## ligand exchange reaction [Ga(H2O)6]³⁺ + CHN4⁻ → [Ga(CHN4)(H2O)5]²⁺ + H2O in water, ligand, in any protonation state: tetrazolate
PBE0-D3(BJ)/SMD//B3LYP-D4 with no outer waters results
remark: the same calculation in ωB97M-V/SMD missed its lab check; the method's mean absolute error on like measurements is 8.8 log units
log10 of the binding constant at 25 °C: 10.3

## amorphous-phase InGaZnO4, Ga atom (bonded to 4 O; 3.74 Å from the defect) at an O vacancy (charge +2; the missing O was bonded to 3 In and 1 Ga; nearest metals In at 2.2 Å, Ga at 2.2 Å, In at 2.4 Å, In at 2.9 Å and Zn at 3.5 Å)
DFT-r2SCAN results
remark: such values missed their lab check; a learned potential made the glass
quadrupole coupling C_Q of ⁷¹Ga: 9.8 MHz
field-gradient asymmetry η: 0.57

## reaction Ni(CH3CH(CH2)NC(CH3)NCH(CH3)CH3)(iPr-amd)* → Ni(iPr-amd)* + CH3CH(CH2)NC(CH3)NCH(CH3)CH3* on Al/Ni-terminated NiAl(110), iPr-amd: N,N'-diisopropylacetamidinate
rev-vdW-DF2 results
Ni-N distance in the transition state (breaking bond): 2.30 Å
magnitude of the transition state's imaginary frequency (rigid slab): 81 cm-1
net Bader charge on the adsorbate in the transition state: -2.37 e
zero-point correction to the forward barrier: 0.01 eV

## AlIr (space group Pm-3m, #221), freestanding 1.06 nm (110) film, thickness: 5 atomic layers, top-side adsorbate: ordered F at 7.9 atoms/nm², temperature: 300 K, transport direction: [1-10]
PBEsol + non-self-consistent spin-orbit coupling on rescaled r²SCAN geometries results
remark: not checked against measurements
ballistic conductance per width (Fermi level shifted by -0.2 eV): 5.37 G₀/nm
ballistic conductance per width (Fermi level shifted by -0.1 eV): 5.11 G₀/nm
ballistic conductance per width (Fermi level shifted by +0.1 eV): 4.47 G₀/nm
ballistic conductance per width (Fermi level shifted by +0.2 eV): 3.90 G₀/nm

## reactant adduct in the vapor-phase ligand-exchange step Ga(CH3)3 + Zn(C2H5)2 → Ga(C2H5)(CH3)2 + Zn(C2H5)(CH3), S = 0
PW6B95-D3(BJ)//ωB97X-D3(BJ) results
remark: not checked against measurements
enthalpy at 298 K relative to the separated reactants: -27.6 kJ/mol

## wurtzite GaN containing 16.7 at.% scandium relative to total cations, (0001) film with εxx = εyy = -3% in the film plane, one Ga40Sc8N48 SQS supercell, all dipoles reversed together via the layered hexagonal structure
DFT-PBEsol results
spontaneous polarization (half the charge switched along c): 139.6 μC/cm²

## perovskite SrTiO3 with 1 Zr for Ti in 8 formula units, stress-free, space group R3, pseudocubic axes a ≤ b ≤ c
r²SCAN+rVV10 results
remark: not checked against measurements; the cell is polar, so this may be a frozen ferroelectric's response; omits the quantum motion that keeps real SrTiO3 non-polar; includes local shifts around the defects
ionic polarization from formal charges: 15.5 μC/cm²

## electron-induced dipolar dissociation of gaseous SrCl2 into Cl⁻ and SrCl⁺
r²SCAN-D4//ωB97X-D3(BJ) results
remark: not checked against measurements
thermochemical threshold energy at 0 K: 6.83 eV

## N + Cl system (two neutral atoms in free space), different orbitals for different spins, lowest state found
scalar-relativistic Hartree-Fock results
remark: unlike r2SCAN's
net number of unpaired spins (0.1 Å apart): 4
net number of unpaired spins (0.15 Å apart): 2

## amorphous indium gallium zinc oxide with an atomic ratio of In:Ga:Zn = 1:1:2, O atom (of a hydroxyl; neighbours Ga at 1.94 Å (which has 4 O), Zn at 2.05 Å (4 O), Zn at 2.21 Å (5 O); H at 0.998 Å; 1.0 Å from the defect) at interstitial H (charge +1; as a hydroxyl; nearest metals Ga at 2.4 Å, Zn at 2.5 Å, Zn at 2.6 Å, Zn at 2.8 Å and Ga at 2.9 Å)
HSE06 ΔSCF on r²SCAN geometries results
remark: a learned potential made the glass; without the cell's charged background, about 0.2 eV higher per unit of positive charge
core-level O 1s binding-energy shift (relative to its element's mean in the defect-free film): 1.84 eV

## methylated a-SiO2 (SiOCH model) with 2.8 Si-CH3 and 1.4 OH per nm², reaction O-H* + Ru(dmbd)(CO)3 → O-Ru(CO)3(dmbd·H)* (Ru(dmbd)(CO)3 = tricarbonyl(2,3-dimethylbutadiene)ruthenium), 10 Pa gas pressure, 1.45 nm² cell
transition-state theory on optB88-vdW//r²SCAN+rVV10 results
remark: r2SCAN+rVV10 missed its lab check on sticking probabilities; a lower path may exist; one patch of a glass that a learned potential made; the slab may have a lower form
Arrhenius activation energy of the reaction from the adsorbed state (250 °C): 1.11 eV
log10 of the rate constant of the reaction from the adsorbed state in s⁻¹ (250 °C): 1.4
log10 of the reverse rate constant in s⁻¹ (250 °C): 1.8
log10 of the forward rate per site in s⁻¹, ignoring the reverse reaction (250 °C): -5.6

## otherwise H-terminated Si(001)-2×1, band of the scissor of BH2 bonded to Ge and Si (one mode per cell) at the reacting site after the step BH3(g) → BH2* + H* (at the two atoms of one dimer (bare Si and bare Ge)), supercell cross-section 2.4 nm²
DFT-PBEsol results
remark: not checked against measurements; the product may have lower forms
infrared intensity (per cell, field normal to the surface): 5.5 km/mol

## corundum (Al2O3), C dopant on an Al site complexed with a F dopant on an O site, charge 0, C1 symmetry, local vibrational mode: the 2nd highest of 2
DFT-r2SCAN results
remark: its lab check passed, but had no case like this; may lie within the host's longitudinal optical band
harmonic wavenumber: 892 cm-1
harmonic wavenumber (¹⁸O in place of ¹⁶O at a nearby O): 887 cm-1

## (111) Rh surface (space group Fm-3m, #225), 15.4 Å slab model cut between planes separated by 2.19 Å, positions optimized in a (1×1) cell, rhodium site 2.14 Å deeper than the outermost atom
DFT-r2SCAN results
outward displacement from the bulk site: -0.01 Å
lateral displacement from the bulk site: 0.00 Å
Bader charge: 0.05 e
shortest Rh-Rh distance: 2.645 Å

## (0001) surface of β-Si3N4 bearing 6.0 NH2 and 6.0 NH per square nanometer, band of the N-H stretch of weakly hydrogen-bonded NH bonded to two Si (one mode per cell) at the reacting site before the step N-H* + SiH3(NiPr2) → N-SiH3* + HNiPr2, supercell cross-section 1.5 nm²
DFT-PBEsol results
mean length of the stretching bonds: 1.040 Å

## the gas-phase dissociation InFI2⁻ → InI2⁻ + F
ωB97M-V//ωB97X-D3(BJ) results
remark: not checked against measurements
dissociation energy at 0 K: 3.60 eV